According to DD-PBE0 on HSE06 geometries, Tc on Zn's site in wurtzite ZnO (charge +2, spin 1/2, about Cs symmetry) (remark: the ground state is unsure) has a total net spin on oxygen atoms of 0.17 electrons, a total net spin on technetium atoms of 0.81 electrons and a total net spin on zinc atoms of 0.02 electrons.
According to r2SCAN on HSE06 geometries, the S(O)–Zr(Si) pair in alpha-quartz SiO2 (+3 charge state, S = 1/2, symmetry close to C1) has a total net spin on oxygen atoms of 0.29 electrons, a total net spin on sulfur atoms of 0.70 electrons, a total net spin on silicon atoms of 0.00 electrons and a total net spin on zirconium atoms of 0.00 electrons.
At the PBEsol on HSE06 geometries level, the Ru(Ti) defect in antiferrodistortive SrTiO3 (charge -1, spin 1/2, about C4h symmetry) (remark: some of the distortion may be the host's own) shows a total net spin on oxygen atoms of 0.31 electrons, a total net spin on ruthenium atoms of 0.69 electrons, a total net spin on strontium atoms of 0.00 electrons and a total net spin on titanium atoms of 0.00 electrons.
According to PBEsol on HSE06 geometries, the Pt(Ti) defect in rutile TiO2 (+1 charge state, S = 1/2, symmetry close to C1) has a total net spin on oxygen atoms of 0.74 electrons, a total net spin on platinum atoms of 0.29 electrons and a total net spin on titanium atoms of -0.03 electrons.
At the PBEsol on HSE06 geometries level, the Sr(Zr) defect in m-ZrO2 (-1 charge state, S = 1/2, symmetry close to C1) (remark: this charge is never the stable one) shows a total net spin on oxygen atoms of 1.00 electrons, a total net spin on strontium atoms of 0.02 electrons and a total net spin on zirconium atoms of -0.02 electrons.
According to PBEsol on HSE06 geometries, the Rh(Sn) defect in rutile SnO2 [P42/mnm, no. 136] (charge 0, spin 1/2, about D2h symmetry) has a total net spin on oxygen atoms of 0.42 electrons, a total net spin on rhodium atoms of 0.59 electrons and a total net spin on tin atoms of -0.01 electrons.
At the PBEsol on HSE06 geometries level, Y on Zr's site next to a vacancy of O in ZrSiO4 [I41/amd] (charge 0, spin 1/2, about Cs symmetry) (remark: this charge is never the stable one) shows a total net spin on oxygen atoms of 0.34 electrons, a total net spin on silicon atoms of 0.51 electrons, a total net spin on yttrium atoms of 0.07 electrons and a total net spin on zirconium atoms of 0.08 electrons.
At the DD-PBE0 on HSE06 geometries level, the Si(Y)–Vac(Y) pair in C-type Y2O3 (-1 charge state, spin-1/2, at Y sites with 6 and 6 O neighbors at average distances of 2.28 and 2.28 Å respectively, near-C1 symmetry) (remark: this charge is never the stable one) shows a total net spin on oxygen atoms of 1.02 electrons, a total net spin on silicon atoms of 0.00 electrons and a total net spin on yttrium atoms of -0.02 electrons.